Q: What does r2SCAN give for β-Ga₂O₃ (C2/m) containing Al_Ga defects at 9.5×10²⁰ cm⁻³ (2.5% of all Ga sites) (charge-neutral periodic doping, site bonded to 6 oxygen atoms, cell fixed to the undoped r2SCAN lattice, dopant site symmetry m, no spin-orbit interaction) (remark: the same calculation in HSE06 missed its lab check; another form is close in energy, and other methods may prefer it)?
A: The calculated energy gap change due to doping, between the band edges of host character is 0.015 eV.

Task: estimate the r2SCAN result for interstitial tungsten (Wᵢ) in gallium nitride (GaN) (spin-polarized, total moment 0 μB at charge state +4 and 1 μB at charge state +3, not the lowest-energy structure but a metastable one at charge state +3) (remark: this method missed its lab check).
Answer: (4+/3+) transition level above the valence band 0.81 eV and (4+/3+) transition level below the conduction band 1.55 eV